Calculated properties

amorphous HfO2 with 6.7 OH per nm², full inhibitor layer of FC6H4NH2 (bound by FC6H4NH2 + OH* → C6H5NF* + H2O), 1.19 nm² cell, 3.3 molecules per nm²
functional: r²SCAN+rVV10
remark: one patch of a glass that a learned potential made; some protons have moved
mean length of the N-Hf bonds to the surface: 2.36 Å
mean length of the C-Hf bonds to the surface: 2.80 Å
mean Bader charge of a molecule's largest adsorbed fragment: -0.49 e
change in the cell's dipole moment from the uninhibited surface (positive if its positive end points outward): -0.44 e Å